First-principles data

compound, space group, theory, B0 [GPa]
NbVAu, Cmmm, r²SCAN, 188
YHBrI, "P6_3mc, no. 186", rVV10, 30